{"formula": "Cs4Th2P6S18", "sg": "P-1, no. 2", "xc": "r²SCAN+rVV10", "bulk modulus [GPa]": 20}
{"formula": "MnZn4Te4Se", "sg": "I-4, no. 82", "xc": "r²SCAN+rVV10", "bulk modulus [GPa]": 53}
{"formula": "ordered BaIn0.5Ga3.5", "sg": "P-4m2, no. 115", "xc": "r2SCAN", "bulk modulus [GPa]": 52}
{"formula": "Sn2SiS4", "sg": "P2_1/c, no. 14", "xc": "r²SCAN+rVV10", "bulk modulus [GPa]": 17}
{"formula": "NbNaSe2", "sg": "P6_3/mmc, no. 194", "xc": "r2SCAN", "bulk modulus [GPa]": 68}
{"formula": "In3CuZr12", "sg": "P4/mmm, no. 123", "xc": "r2SCAN", "bulk modulus [GPa]": 100}
{"formula": "NiZnY2O6", "sg": "R-3, no. 148", "xc": "r²SCAN+U", "bulk modulus [GPa]": 170}
{"formula": "Rh5TaTi4", "sg": "P4/mmm, no. 123", "xc": "r2SCAN", "bulk modulus [GPa]": 212}
{"formula": "NiCoYGe2", "sg": "I-4m2, no. 119", "xc": "r2SCAN", "bulk modulus [GPa]": 126}
{"formula": "phosphorus pentafluoride (PF5)", "sg": "I4/m, no. 87", "xc": "r²SCAN+rVV10", "bulk modulus [GPa]": 26}
{"formula": "Mn5Ta4Hf", "sg": "P4/mmm, no. 123", "xc": "r2SCAN", "bulk modulus [GPa]": 235}
{"formula": "Ir5Ta4Ti", "sg": "P4/mmm, no. 123", "xc": "r2SCAN", "bulk modulus [GPa]": 287}
{"formula": "Ag2ZnSiTe4", "sg": "I-4", "xc": "r²SCAN+rVV10", "bulk modulus [GPa]": 50}
{"formula": "Sc3ZrC2S2", "sg": "P3m1", "xc": "r2SCAN", "bulk modulus [GPa]": 143}
{"formula": "Al6(BO3)5F3", "sg": "P63/m", "xc": "r2SCAN", "bulk modulus [GPa]": 164}
{"formula": "Pt7MnCa2P3", "sg": "I-4m2, no. 119", "xc": "r2SCAN", "bulk modulus [GPa]": 163}
{"formula": "VCu2BiO6", "sg": "P-1, no. 2", "xc": "r2SCAN", "bulk modulus [GPa]": 94}
{"formula": "Hg6Si2O7", "sg": "C2/m, no. 12", "xc": "r2SCAN", "bulk modulus [GPa]": 68}
{"formula": "C6H5N2NaO6", "sg": "C2", "xc": "r²SCAN+rVV10", "bulk modulus [GPa]": 25}
{"formula": "Na3BiO(OH)4·2H2O", "sg": "P-1, no. 2", "xc": "r²SCAN+rVV10", "bulk modulus [GPa]": 34}
{"formula": "NiCoV6", "sg": "Pm-3, no. 200", "xc": "r2SCAN", "bulk modulus [GPa]": 222}
{"formula": "FeWB2", "sg": "Amm2, no. 38", "xc": "r2SCAN", "bulk modulus [GPa]": 283}
{"formula": "Ir3Y2Si5", "sg": "Ibam, no. 72", "xc": "r2SCAN", "bulk modulus [GPa]": 176}
{"formula": "Pt6CrSb", "sg": "P4/mmm, no. 123", "xc": "r2SCAN", "bulk modulus [GPa]": 220}